Within HSE06 hybrid DFT, the B_C–B_Si center in 4H-silicon carbide (4H polytype, charge -1, spin 1/2, on the hexagonal site of Si and the quasi-cubic site of C, about Cs symmetry, nucleus: Si with 4 C at 1.88 to 1.90 Å, 4.65 Å from the atom with the most spin, mean of 2 alike) is found to have a Voronoi spin population of the atom of 0.019 electrons, an atomic s spin population ρ_s (PAW sphere) of 0.003 electrons, an atomic p spin population ρ_p (PAW sphere) of 0.009 electrons and a N_d↑ − N_d↓ in the atom's PAW sphere of 0.004 electrons.
Within r²SCAN on HSE06 geometries, the Sn_Si–F_i center in silicon (Si) (charge 0, spin 1/2, about Cs symmetry, nucleus: Si with 4 Si at 2.33 to 2.36 Å, 5.42 Å from the atom with the most spin, mean of 2 alike) (remark: this charge is never the stable one; probably depends on the cell's size) is found to have a Voronoi spin population of the atom of 0.019 electrons.
Within PBEsol on HSE06 geometries, the N_i–N_i center in monoclinic hafnium oxide (space group P21/c) (charge -1, spin 1/2, about Ci symmetry, nucleus: Hf with 7 O at 2.04 to 2.28 Å and 1 N at 2.43 Å, 2.43 Å from the atom with the most spin, mean of 2 alike) is found to have a Voronoi spin population of the atom of 0.029 electrons.